DFT results

According to LAK on r2SCAN geometries, an O atom (neighbours Ga at 1.81 Å (which has 4 O), Ga at 1.89 Å (4 O), In at 2.19 Å (6 O); 2.63 Å from the defect) at an O vacancy (charge +1; the missing O was bonded to 2 Ga and 1 Zn; nearest metals Ga at 1.8 Å, Ga at 1.8 Å, Zn at 2.2 Å, Ga at 3.2 Å and In at 3.4 Å) in low-density a-InGaZnO4 model with ρ = 5.24 g·cm⁻³ (remark: a learned potential made the glass; this form is never the stable one in HSE06) has a local s spin magnetization inside the PAW sphere of 0.006 electrons and a np↑ − np↓ within the atomic PAW sphere of 0.054 electrons.